{"compound": "transition state of the first step in aqueous-phase Sc-O cleavage of the Sc2O3 model compound ScCl2(H2O)-OSc(OH)2(H2O) by HF plus H3O⁺", "system": "3 further explicit waters, etchant at 1 mol/L, its parts already together, a path on which the metal first binds the new group; at this point: Sc-F forms", "method": "ωB97M-V/SMD//B3LYP-D4", "Sc-O Wiberg bond order (bond to the leaving group)": 0.46, "intrinsic atomic orbital charge on the central Sc [e]": 1.20, "intrinsic atomic orbital charge on the leaving O [e]": -0.81, "Sc-F Wiberg bond order (forming bond)": 0.12}